Computed values

When an In atom (neighbours O at 2.07, 2.14 and 2.14 Å; nearest metal In at 3.11 Å; 2.99 Å from the defect) with the most spin in its sphere at an O vacancy holding one H (charge 0; as H on metal; the missing O was bonded to 2 In and 1 Ga; nearest metals Ga at 1.8 Å, In at 2.3 Å, Zn at 2.9 Å, In at 3.0 Å and Ga at 3.1 Å) in amorphous InGaZnO₄ with a low mass density of 4.75 g cm⁻³ is calculated with HSE06 on r²SCAN geometries (remark: not checked against measurements; a learned potential made the glass; this method's Ga and In couplings were 30 to 70% too small in two measured radicals; the isotropic part lacks core polarization; this form is never the stable one in HSE06), the isotropic ¹¹⁵In hyperfine coupling is 7561 MHz, the principal ¹¹⁵In hyperfine value (smallest in size) is 7467 MHz, the principal ¹¹⁵In hyperfine value (middle in size) is 7476 MHz and the principal ¹¹⁵In hyperfine value (largest in size) is 7740 MHz.